DFT results

formation of SiH3(NH2) and Si(NH2)4 from NH3 and Si(NH2)3(NHSiH3) in aqueous solution, 1 M undissociated species in pure water, implicit solvent only; r2SCAN-D4/SMD//B3LYP-D4 (remark: checked against only a few measurements); Gibbs energy of reaction at 25 °C 11.6 kJ/mol
gas-phase ion-pair formation e⁻ + CoMe(CO)4 → CoMe(CO)3⁻ + CO⁺ + e⁻; PBE0-D3(BJ)//ωB97X-D3(BJ) (remark: not checked against measurements; the double hybrid and the other functionals disagree); thermochemical threshold energy at 0 K 13.59 eV
pyridine adsorbed on amorphous SiO2 with 4.1 OH per nm², undissociated, 0.69 molecules/nm²; CCSD(T)-corrected RPA+rSE//r2SCAN+rVV10 (remark: this method missed its lab check; one small patch, and a learned potential made the glass; the surface is metastable, as it has a lower form); adsorption energy (negative if bound) -1.07 eV
diamond cubic Si (Fd-3m), substitutional Nb, 1×10²⁰ cm⁻³ defects in the +1 charge state, Nb displaced from the lattice site on relaxation, without phonon–carrier scattering; HSE06 (partly with r2SCAN force constants) + T-matrix and Boltzmann transport (remark: the same calculation in r2SCAN missed its lab check on dopants that give free carriers; from a small supercell, whose images affect the defect strongly); mean phonon-defect scattering rate (1 THz) 0.34 ns⁻¹; mean phonon-defect scattering rate (1.5 THz) 2.2 ns⁻¹; mean phonon-defect scattering rate (2 THz) 10 ns⁻¹; mean phonon-defect scattering rate (3 THz) 280 ns⁻¹; mean phonon-defect scattering rate (4 THz) 200 ns⁻¹; mean phonon-defect scattering rate (6 THz) 150 ns⁻¹
monoclinic ZrO2, space group P21/c, doped with magnesium (3.12% of cation sites) and containing 1.56% compensating oxygen vacancies, epitaxial constraint: polar phase (001), biaxial strain +3%, orientation of lowest energy for this phase, 1 SQS, Zr31MgO63; r2SCAN+rVV10; mean Bader charge of Mg 1.77 e; mean Bader charge of Zr 2.68 e; mean Bader charge of O -1.35 e
clean Ru(0001), reaction HfCp(NMe2)3 → Hf(C5H5)(NMe2)2* + NMe2* (HfCp(NMe2)3 = (cyclopentadienyl)tris(dimethylamido)hafnium) at a full inhibitor layer of butanoic acid (bound by nPrCOOH → C4H7O2* + ½ H2; 6.3 per nm²), less one molecule per cell,, lateral cell area 1.57 nm², under 10 Pa of gas; transition-state theory on optB88-vdW//r2SCAN+rVV10 (remark: not checked against measurements; from a constrained structure, not a true saddle; the final products' energy is unknown; with estimated vibrations); log10 of the net rate per site in s⁻¹, ignoring competing reactions (150 °C) -67.3; log10 of the net rate per site in s⁻¹, ignoring competing reactions (250 °C) -55.8; log10 of the net rate per site in s⁻¹, ignoring competing reactions (350 °C) -47.9
the gas-phase dissociation ZrOI2 → ZrI2 + O; CCSD(T)//ωB97X-D3(BJ) (remark: not checked against measurements); bond dissociation energy at 0 K 7.75 eV
In2O3 (amorphous), In atom (bonded to 6 O at 2.07 to 2.37 Å), defect-free, melt-quenched sample 2; r2SCAN with semicore states (remark: such values missed their lab check, which had only other elements; a learned potential made the glass); quadrupole coupling C_Q of ¹¹⁵In 130 MHz
CF3CO on Rh(211); optB88-vdW//rev-vdW-DF2 (remark: the same calculation in rev-vdW-DF2 missed its lab check); formation energy (against H2O(g), CH4(g), HF(g) and H2(g)) 3.33 eV
Hf5Si3 (P63/mcm), r2SCAN structure; HSE06 + Boltzmann transport with a constant relaxation time (remark: the same calculation in r2SCAN missed its lab check on Hall coefficients for a constant mean free path; the mean Hall coefficient's sign depends on the scattering that is assumed); ordinary weak-field Hall coefficient at 295 K (negative if electron-like) (field along a) -0.184 ×10⁻¹⁰ m³/C; ordinary weak-field Hall coefficient at 295 K (negative if electron-like) (field along c) 9.05 ×10⁻¹⁰ m³/C; ordinary weak-field Hall coefficient at 295 K (negative if electron-like) (averaged over directions) 2.90 ×10⁻¹⁰ m³/C
gas-phase dissociation AsCl2(OtBu) → AsCl(OtBu) + Cl; PBE0-D3(BJ)//ωB97X-D3(BJ) (remark: not checked against measurements); bond dissociation energy at 0 K 3.31 eV
Ir(MeCp)(cod) adsorbed on Ir(111) precovered with 1.2 (MeCp) per nm², 1.61 nm² cell, cod: 1,5-cyclooctadiene; rev-vdW-DF2; net Bader charge on the adsorbate 0.04 e; work function change on adsorption -0.30 eV; highest harmonic wavenumber of the adsorbate 3145 cm-1
AlRu (Pm-3m), interstitial F atom; RPBE (remark: not checked against measurements); formation energy relative to that of F's most stable site (extreme Ru-rich limit, where a native defect costs no energy) 0.92 eV; formation energy relative to that of F's most stable site (extreme Al-rich limit, where a native defect costs no energy) 1.96 eV; formation energy relative to that of F's most stable site (chemical potentials midway between their two extremes) 1.44 eV
a-InGaZnO (In:Ga:Zn = 3:2:1), O atom (bonded to 3 In and 1 Ga; 3.02 Å from the defect) at interstitial H (charge +1; as a hydroxyl; nearest metals Ga at 2.4 Å, In at 2.6 Å, In at 2.9 Å, In at 2.9 Å and In at 3.1 Å); HSE06 on r2SCAN geometries (remark: such values missed their lab check; a learned potential made the glass; includes a lasting rearrangement of the glass); quadrupole coupling C_Q of ¹⁷O -2.92 MHz
Ge-site-doped SiGe (F-43m) with 8.7×10²⁰ Ga atoms per cm³ (3.7% of that sublattice), ordered alloy supercell, periodic charge-neutral doping, pristine r2SCAN lattice constants, SOC not included; r²SCAN (remark: the same calculation in HSE06 missed its lab check); optical effective mass (undoped host with as many holes in rigid bands) 0.325 m_e; unscreened plasma energy (undoped host with as many holes in rigid bands) 1.92 eV
Br–Mo pair (neutral atoms, isolated), for the lowest state found, signed by the polarity of the molybdenum end; scalar-relativistic r2SCAN; dipole moment (2.2 Å apart) 2.96 D
F on O's site in amorphous In-Ga-Zn oxide (In:Ga:Zn = 2:1:3), at an O site originally bonded to Zn at 1.94 Å, Zn at 1.97 Å, In at 2.12 Å, In at 2.27 Å; HISS (remark: a learned potential made the glass; not checked against measurements; one site in one model); reaction energy of filling the O vacancy (negative if favourable) (from ½F2, charge 0 when empty and +1 when filled, Fermi level at the conduction band minimum) -4.32 eV; reaction energy of filling the O vacancy (negative if favourable) (from ½F2, charge +2 when empty and +1 when filled, Fermi level at the conduction band minimum) -4.65 eV
overall reaction MoF6(g) + (3/4) Si2H6(g) → Mo(s) + (3/2) SiF4(g) + (9/4) H2(g); ωB97M(2) with measured sublimation enthalpies (remark: the same calculation in ωB97M-V missed its lab check); reaction enthalpy at 298 K -8.37 eV
N-substituted O site in an a-Al2O3 stack with TiN(001) electrodes on both sides and 5.2 more O per square nanometre, N = 8.6×10¹³ cm⁻², 1.9 Å from the electrode's outermost plane at interface 1, site with 2 Al and 1 Ti bonds; PBEsol (remark: one site in one model; not checked against measurements); formation energy at the electrode's Fermi level (against N2 molecules and O2 molecules) 3.74 eV
tetragonal P42/nmc ZrO2 containing 12.5 substitutional Ge atoms per 100 cation sites (dopants successively filling adjacent cation sheets normal to the polar phase's [100] direction), unstrained Zr28Ge4O64 supercell; HSE06 (remark: not checked against measurements; the tetragonal cell is distorted, and is tetragonal only on average); shortest edge of the pseudocubic cell 5.068 Å; middle edge of the pseudocubic cell 5.075 Å; longest edge of the pseudocubic cell 5.176 Å
stack of α-In2Se3 (fourfold side up), α-In2Se3 (fourfold side down) and α-In2Se3 (fourfold side down) (bottom to top) in AcBbA BaAcB AbBcA stacking, stacking sequence read from the bottom up, capital letters denote anions; r2SCAN+rVV10 (remark: not checked against measurements; rough, as the gap is nearly or fully closed); share of the conduction band minimum on layer 2 from the bottom 52 %; share of the conduction band minimum on layer 3 from the bottom 5 %
cleavage of the Si–Ge bond by aqueous HF2⁻ in the SiH2(OH)-Ge(SiH3)3 cluster model of SiGe, extra explicit waters: 3, etchant: 1 M, mechanism: associative; r2SCAN-D4/SMD//B3LYP-D4 (remark: this method missed its lab check; rough, as its top isn't a saddle; ωB97M-V's barriers for Ge and SiGe are far above those from measured etch rates); Gibbs energy barrier at 25 °C (largest rise from the reactants or any minimum reached first) 64.9 kJ/mol; log10 of the Eyring rate per bond in s⁻¹ (25 °C, 1 mol/L of etchant) 1.4
polar orthorhombic (Pca21) HfO2 with Zr on 50% of the cation sites, with the dopants filling adjacent cation planes in turn, normal to the polar phase's a axis, stress-free, Hf16Zr16O64 cell, uniform polarization reversal with the polar and spacer layers swapping roles; HSE06 on r2SCAN+rVV10 geometries (remark: another path to the same state is lower); computed band gap (at the transition state) 6.3 eV
gas-phase reaction V(NEtMe)4 + H2O → V(NEtMe)3(OH) + HNEtMe; ωB97M(2)//PBE0-D3(BJ) (remark: not checked against measurements; the barrier from the reactants' complex may be much higher); activation enthalpy at 298 K (one step, from separated reactants) 6.7 kJ/mol
wurtzite GaN, N-on-Ga antisite, charge +1, spin 1/2, about C3v symmetry, nucleus: N with 3 N at 1.45 Å, part of the defect and with the most spin; PBEsol on HSE06 geometries; isotropic ¹⁴N hyperfine coupling a 89.3 MHz; axial ¹⁴N hyperfine coupling b (A∥ = a + 2b) 23.7 MHz; quadrupole coupling eQVzz/h of ¹⁴N -5.39 MHz; net spin on the atom (in its Voronoi cell) 0.384 electrons
Si–O bond cleavage in Si(OH)2F-OSiH3 (a cluster model of SiO2) by aqueous NH2OH attacking through its O atom, extra explicit waters: 3, etchant: 1 M, mechanism: associative; LC-ωPBE-D3(BJ)/SMD//B3LYP-D4 (remark: this method missed its lab check; the change with temperature is unreliable); log10 of the Eyring rate per bond in s⁻¹ (80 °C, 1 mol/L of etchant) -0.7
Al (Fm-3m), free-standing [110] NW (diameter 0.46 nm), temperature 300 K, axial current flow, 3 atoms in the 1D unit cell; r²SCAN (remark: not checked against measurements); ballistic conductance 4.07 G₀; ballistic conductance per cross-sectional area 1.87 ×10¹⁵ S/m²; ratio to the bulk's ballistic conductance per area 1.36; ratio to the bulk's conductivity (at the same constant relaxation time) 0.732
amorphous In-Ga-Zn oxide (In:Ga:Zn = 5:1:6), In atom (with a share of the trapped electrons; neighbours O at 2.14, 2.17, 2.19 and 2.46 Å; nearest metal Zn at 2.54 Å; 1.52 Å from the defect) at an O vacancy (charge 0; the missing O was bonded to 1 In and 3 Zn; nearest metals In at 1.5 Å, Zn at 1.5 Å, Zn at 2.4 Å, Zn at 2.9 Å and In at 3.5 Å); LAK on r2SCAN geometries (remark: such values missed their lab check, which had only other elements; a learned potential made the glass; it may ionize in a larger cell); quadrupole coupling C_Q of ¹¹⁵In -182 MHz; field-gradient asymmetry η 0.56
dysprosium-doped TiO2 anatase (2 Dy in place of titanium and 1 vacant oxygen site in 8 formula units), most stable of the configurations tested, unstressed, P1 space group; PBEsol (remark: not checked against measurements; the anatase cell is probably only metastable; the anatase cell is partly reconstructed); lowest zone-center optical phonon (23-atom cell, no LO-TO splitting) 59 cm-1; highest zone-center optical phonon (23-atom cell, no LO-TO splitting) 911 cm-1
interstitial H in amorphous In-Ga-Zn oxide (In:Ga:Zn = 2:1:1), 171-atom sample no. 2; r²SCAN (remark: a learned potential made the glass; not checked against measurements); mean energy over all O sites, relative to the most stable form found (charge +1) 0.77 eV; standard deviation of the energy over all O sites (charge +1) 0.40 eV
gas-phase dissociation GaMe2(NEt2) → GaMe(NEt2) + CH3; B2GP-PLYP-D3(BJ)//ωB97X-D3(BJ) (remark: not checked against measurements); bond dissociation energy at 0 K 3.23 eV
ZrPtSi (Pnma), r2SCAN structure, axes b < a < c; r2SCAN+SOC + Boltzmann transport with a constant mean free path (remark: not checked against measurements; its Fermi surface is small, so slight doping could change this greatly); transverse orbital magnetoresistance Δρ/ρ (averaged over three axes, with field times mean free path at 100 T nm) 5.0 %; transverse orbital magnetoresistance Δρ/ρ (averaged over three axes, with field times mean free path at 1000 T nm) 160 %; longitudinal orbital magnetoresistance Δρ/ρ (averaged over three axes, with field times mean free path at 100 T nm) 0.85 %; longitudinal orbital magnetoresistance Δρ/ρ (averaged over three axes, with field times mean free path at 1000 T nm) 11 %